DFT results

crystal	symmetry	theory	remark	alloy formation enthalpy from the Cm parent compounds Si5C4Ge and Si5C4Sn [meV/atom]
Si10C8SnGe	P1	RPBE	doubtful: it includes the strain energy of another functional's geometry	1.859